First-principles data

NiAl(110) on Pb-ended PbTiO3(100) (tetragonal perovskite structure) | r2SCAN+rVV10 | vertical distance across the interface 2.39 Å